Calculated properties

Task: estimate the LC-ωPBE result for Lu3FeO6 (Cmc21).
Answer: net moment 0.50 μB per atom